DFT (r2SCAN) gives intermetallic Ti₂Ga₃ (No. 83) a resistivity–mean free path product along the worst axis of 19.4 ×10⁻¹⁶ Ω m².

DFT (r2SCAN) gives intermetallic Mn₆FePt (No. 123) (remark: metallic, and in good metals electrons carry most of the heat) a bulk/shear modulus ratio of 1.65, a longitudinal elastic wave velocity (v_l) of 4.81 km s⁻¹, a v_t of 2.78 km s⁻¹, a v_m of 3.09 km s⁻¹, a Debye temperature θ_D of 382 K and a minimum lattice thermal conductivity of 0.99 W/(m K).

r2SCAN+rVV10 predicts that Ti₃IrTe₈ (titanium iridium telluride) (No. 166) has a modulus of elasticity in shear of 16.6 GPa, a tensile modulus of 41.9 GPa, a Poisson ratio of 0.26, a D_calc of 6.82 g cm⁻³, a bulk modulus B of 27.4 GPa and a Ranganathan–Ostoja-Starzewski anisotropy index of 1.5.

DFT (r2SCAN) predicts that Mg6PdSn2 (P-62m) (remark: metallic, and in good metals electrons carry most of the heat) has a bulk/shear modulus ratio of 2.28, a longitudinal elastic wave velocity (v_l) of 4.43 km s⁻¹, a v_t of 2.33 km s⁻¹, a v_m of 2.60 km s⁻¹, a Debye temperature θ_D of 280 K and a minimum lattice thermal conductivity of 0.66 W/(m K).

DFT (r2SCAN) gives YMgRh₄Sb₂ (yttrium magnesium rhodium antimonide) (No. 166) a main component V_zz of the EFG tensor at Y of -3.18 ×10²¹ V/m², an asymmetry parameter η of the Y EFG tensor of 0.00, a main component V_zz of the EFG tensor at Mg of -0.92 ×10²¹ V/m², an asymmetry parameter η of the Mg EFG tensor of 0.00, an absolute value of eQV_zz/h at the magnesium nucleus of 4.40 MHz and a position of the highest-frequency peak in the magnesium NQR spectrum of 1.32 MHz.

DFT (r2SCAN) gives intermetallic Ca₂Ag₄Zn₃Al (No. 115) a resistivity–mean free path product along the worst axis of 18.7 ×10⁻¹⁶ Ω m².

r2SCAN+U shifted to the HSE06 gap predicts that Sr2NiMoO6 (Fm-3m) has a refractive index in the long-wavelength limit of 2.26, an ε_inf of 5.09, a n(589 nm) of 2.36, an Abbe's number of 16, a direct absorption edge (α = 1 μm⁻¹) of 3.75 eV and a calculated absorption onset relative to the band gap of 0.15 eV.

r2SCAN+rVV10 gives Na2MgUTe4 (P2/m) a density of states at the Fermi level with spin-orbit coupling of 0.30 per eV per atom.

r2SCAN+rVV10 gives Rb₅SrNbAs₄ (rubidium strontium niobium arsenide) (No. 9) a main component V_zz of the EFG tensor at Sr of -6.12 ×10²¹ V/m², an asymmetry parameter η of the Sr EFG tensor of 0.67, an absolute value of eQV_zz/h at the strontium nucleus of 45.1 MHz, a position of the highest-frequency peak in the strontium NQR spectrum of 7.24 MHz, a main component V_zz of the EFG tensor at Nb of 1.39 ×10²¹ V/m² and an asymmetry parameter η of the Nb EFG tensor of 0.87.

DFT (r2SCAN) predicts that Ca₅Zn₂Sb (calcium zinc antimonide) (No. 140) has a PDOS(E_F) of calcium 3d orbitals per eV per atom of Ca of 0.64, a PDOS(E_F) of zinc 3d orbitals per eV per atom of Zn of 0.007, a PDOS(E_F) of antimony 5s orbitals per eV per atom of Sb of 0.008 and a PDOS(E_F) of antimony 5p orbitals per eV per atom of Sb of 0.16.

DFT (r2SCAN) predicts that MgIrZn (Imma) has a nearest-neighbour spacing d(Zn–Zn) of 2.46 angstrom, a distance between the nearest iridium and zinc atoms of 2.53 angstrom and a distance between the nearest magnesium and iridium atoms of 2.87 angstrom.

DFT (r2SCAN) predicts that VCoAs (vanadium cobalt arsenide) (No. 216) has a bare Drude plasma energy of 2.32 eV, an energy of the lowest plasmon mode of 18.34 eV, a solar absorptance of an opaque sample of 54 %, a luminous transmittance of a 10 nm thick film of 21 % and a mean imaginary part of the interband dielectric function from 800 to 2500 nm of 13.